1. B35 FeGe, substitutional Rh on the Ge site (Rh_Ge) (site 2 of 2), sublattice concentration 1/18: HSE06 (remark: doubtful: it includes the strain energy of another functional's geometry) substitution energy 0.02 eV
2. Sr-Au-Sn compound Sr3Au2Sn in #123, (110)-oriented surface, slab thickness = 5.4 Å: PBEsol surface energy 0.56 J/m²
3. AgNCO in #11: rev-vdW-DF2 calculated band gap 3.06 eV
4. Ru4Al7Sb in P1, middle pair: CHGNet 0.3.0 (machine-learned potential) (remark: doubtful: the cells may differ in a second way, such as a distortion that only some of them made, so their differences needn't come from the stated change) interaction energy of the pair (negative for attraction) -0.041 eV
5. lanthanum nickel copper silicide LaNiCuSi2, (100)-oriented slab, thickness ≈ 8 Å, indices referred to the ordered cell, Ag substituted for the outermost Cu: r2SCAN work function 4.03 eV
6. magnesium ruthenium germanide MgRu2Ge2 in #139, (100)-oriented surface, slab thickness = 4.2 Å: HSE06 (remark: doubtful) density of states within about 0.2 eV of the Fermi level 0.826 states/eV per atom
7. Ir4SbAs3S4 in R3: PET-OMat-S (machine-learned potential) transverse speed of sound in a polycrystal 3.098 km/s, elastic Debye temperature 395.3 K
8. Ba-La compound BaLa3 in #166, (11-20)-oriented surface, slab thickness = 11.2 Å: HSE06 (remark: doubtful: it includes the strain energy of another functional's geometry) surface energy 0.60 J/m²
9. YScAs in P4/nmm, (101) surface, 10.8 Å film: HISS calculated band gap 0.00 eV
10. potassium strontium antimonide KSrSb in #194, (10-10)-oriented surface, slab thickness = 5.0 Å: r2SCAN surface energy 0.88 J/m²
11. ordered Sn0.5Ge0.25Si0.25O2(100) surface in #44, slab thickness = 9.7 Å: WC electron affinity 5.84 eV
12. Co-Pt compound CoPt2 in #189, substitutional Au on the Pt site (Au_Pt) (12-fold site), sublattice concentration 1/18: HSE06 (remark: doubtful: the reference from which the result counts may be unsound) substitution energy -1.45 eV
13. Ca-Co-Ga compound CaCoGa4 in #11, substitutional Ni on the Co site (Ni_Co), sublattice concentration 1/4: GAM density of states within about 0.4 eV of the Fermi level 0.454 states/eV per atom
14. Fe-Ni compound FeNi6 in #148, (10-11)-oriented surface, slab thickness = 4.1 Å: HLE17 net moment 1.05 μB per atom
15. strontium gold tin selenide SrAu2SnSe4 in #23: PET-OMat-S (machine-learned potential) bulk modulus 22 GPa
16. scandium manganese germanide ScMnGe in #189, (10-10)-oriented surface, slab thickness = 11.3 Å: r2SCAN density of states within about 0.2 eV of the Fermi level 0.631 states/eV per atom, spin polarisation near the Fermi level -41.38 %, largest spin moment on one atom 4.106 μB
17. strontium chromium oxide Sr3Cr2O8 in #5: PET-OMat-S (machine-learned potential) (remark: without LO-TO splitting) top optical phonon 825 cm⁻¹
18. tantalum vanadium molybdenum silicide TaVMo8Si6 in #5, neutral Si vacancy (Vac_Si) (next to 8 Mo, 1 Ta and 1 V), 32-atom supercell, referenced to the pure elements: HSE06 (remark: doubtful: it includes the strain energy of another functional's geometry) defect formation energy 3.45 eV
19. calcium copper silicide CaCu2Si in #194: PBEsol energy of formation -0.34 eV per atom
20. cesium copper fluoride CsCuF3 in #127, (100)-oriented surface, slab thickness = 6.4 Å: r2SCAN ionization potential 6.33 eV
21. ordered In0.2Al0.8As0.2Sb0.8(11-20) surface in #160, slab thickness = 8.7 Å: HSE06 electron affinity 3.91 eV
22. barium magnesium aluminum germanide Ba2MgAl3Ge4 in #21, substitutional Ga on the Al site (Ga_Al) (5-fold site), sublattice concentration 1/9: LDA density of states within about 0.4 eV of the Fermi level 0.306 states/eV per atom
23. Ti-Nb-W-Al compound TiNbWAl5 in #123, substitutional Fe on the W site (Fe_W), sublattice concentration 1/4: HISS density of states within about 0.4 eV of the Fermi level 0.270 states/eV per atom, spin polarisation near the Fermi level 1.98 %, net spin moment of the cell 4.941 μB, largest spin moment on one atom 3.391 μB
24. ordered Ga0.875Al0.125Sb in #38: HSE06 calculated widest gap near the Fermi level 0.769 eV, calculated gap between filled and empty levels 0.769 eV
25. ordered In0.4Ga0.6P0.2Sb0.8 in #160: HSE06 (remark: doubtful: it includes the strain energy of another functional's geometry) energy of formation -0.20 eV per atom
26. Ir-Zn compound Ir3Zn in #44: MGGAC density of states within about 0.2 eV of the Fermi level 0.467 states/eV per atom, mean Fermi velocity 5.538 10⁵ m/s
27. Sc2FeRu3C2P2 in #8: vdW-DF2 (remark: doubtful: it includes the strain energy of another functional's geometry) energy of formation -0.49 eV per atom
28. Al2SSe2 in #44, neutral Se vacancy (V_Se), 45-atom supercell: HSE06 mean outward shift of the defect site's first shell of neighbours -0.331 Å, largest shift of a host atom 0.532 Å
29. Mn3Si2Te6 in P-31c, neutral Mn vacancy (site 2 of 2), 44-atom cell, from the pure elements: MACE-MPA-0 (machine-learned potential) (remark: not the ground state) defect formation energy 0.31 eV
30. niobium copper silicide Nb2CuSi2 in #71, (100)-oriented surface, slab thickness = 7.3 Å: vdW-DF3-opt1 work function 4.49 eV
31. ordered TaW0.5Mo0.5Se4 in #187, substitutional P on the Se site (P_Se) (site 2 of 4), sublattice concentration 1/32: rMS-RPBEl (remark: doubtful: the cells may differ in a second way, such as a distortion that only some of them made, so their differences needn't come from the stated change) density of states within about 0.4 eV of the Fermi level 0.416 states/eV per atom
32. iron tantalum telluride FeTaTe3 in #11: r2SCAN+D3(BJ) calculated band gap 0.00 eV